Crystal; Symmetry; Case; Functional; Remark; Result; measured
potassium tantalate; C2/m, #12; -; DFT (r2SCAN); -; "calculated widest gap near the Fermi level 4.116 eV; calculated gap between filled and empty levels 4.116 eV"; KTaO3 (Pm-3m): band gap = 3.42 eV
Zn3SeTe2; Cc, #9; -; DFT-LDA; doubtful: it includes the strain energy of another functional's geometry; formation energy -0.5 eV per atom; -
Ta5In; C2/m, #12; Zr_Ta (site 1 of 3), substituted fraction x = 1/20; MACE-MPA-0 (machine-learned potential); -; substitution energy -0.2 eV; -
Zr4MoIn3; P4/mmm; -; DFT (r2SCAN); -; density of states within about 0.4 eV of the Fermi level 0.606 states/eV per atom; -
Co4Cu; R-3m, #166; (10-11) face, thickness t = 6.4 Å; DFT (PBEsol); -; work function 4.6 eV; -
TiAg2; P6/mmm, #191; (10-11) face, thickness t = 8.9 Å; DFT (r2SCAN); -; work function 4.4 eV; -
NaReF6; Fm-3m, #225; (0 0 1) face, thickness t = 4.2 Å; hybrid DFT (HSE06); -; ionization potential 7.4 eV; -
NaAg2SbBr6; R3, #146; neutral V_Br (site 1 of 2), supercell of 30 atoms; DFT (r2SCAN); -; "net spin moment of the cell 1 μB; largest spin moment on one atom 0.410 μB"; -